copper(I) tetracyanoborate (CuBC4N4) (#215) by DFT-LDA => calculated widest gap near the Fermi level 3.376 eV, calculated gap between filled and empty levels 3.376 eV
PtTiNb2S8 (P3m1), W substituting for Nb (site 2 of 2), 1 in 8 by r2SCAN meta-GGA => density of states within about 0.4 eV of the Fermi level 0.345 states/eV per atom
zinc orthosilicate (Zn2SiO4) (#164), nitrogen at the oxygen position (4-fold site), 6.25% N-doped by GGA-PBEsol => net spin moment of the cell 0.999 μB, largest spin moment on one atom 0.351 μB
rock-salt ZnO (Fm-3m), Ta substituting for Zn, 1 in 27 by r2SCAN meta-GGA => lattice constant a 4.318 Å, mean distance from the doped site to its 6 nearest neighbours 2.040 Å, change in volume per atom 3.561 %